DFT results

With ωB97M-V//ωB97X-D3(BJ), we obtain for the gas-phase DEA process e⁻ + In(SH) → In + SH⁻ (remark: not checked against measurements) a thermochemical threshold energy at 0 K of 0.92 eV.
With ωB97M-V//ωB97X-D3(BJ), we obtain for the gas-phase dissociative ionization e⁻ + SiMe2(NHSiMe3) → SiMe(NHSiMe3) + CH3⁺ + 2 e⁻ (remark: not checked against measurements) a thermochemical threshold energy at 0 K of 11.77 eV.
Calculations on the gas-phase dissociative ionization e⁻ + Ir(PF3) → Ir⁺ + PF3 + 2 e⁻ with r2SCAN-D4//ωB97X-D3(BJ) (remark: not checked against measurements; a ground state's spin is unsure) yield a thermochemical threshold energy at 0 K of 11.67 eV.
With CCSD(T)//ωB97X-D3(BJ), we obtain for the As(OH)2 + O⁻ channel of DEA to gaseous AsO(OH)2 (remark: not checked against measurements) a thermochemical threshold energy at 0 K of 2.25 eV.
Calculations on the CHF2⁺ + CH3⁻ channel in the electron-impact ion-pair dissociation of gas-phase CH3CHF2 (parent molecule: 1,1-difluoroethane) with PBE0-D3(BJ)//ωB97X-D3(BJ) (remark: not checked against measurements) yield a thermochemical threshold energy at 0 K of 12.84 eV.
With ωB97M-V//ωB97X-D3(BJ), we obtain for the gas-phase dissociative electron attachment e⁻ + ZrCl(NMe2) → ZrCl⁻ + NMe2 (remark: not checked against measurements; a ground state's spin is unsure) a thermochemical threshold energy at 0 K of 2.83 eV.
With ωB97M-V//ωB97X-D3(BJ), we obtain for dissociative electron capture by gaseous SiH2I to give SiH2⁻ and atomic iodine (remark: not checked against measurements) a thermochemical threshold energy at 0 K of 1.12 eV.
With PBE0-D3(BJ)//ωB97X-D3(BJ), we obtain for the process CH2ClCH2Cl(g) + e⁻ → CH2ClCHCl(g) + H⁺(g) + 2e⁻ (parent molecule: 1,2-dichloroethane) a thermochemical threshold energy at 0 K of 17.57 eV.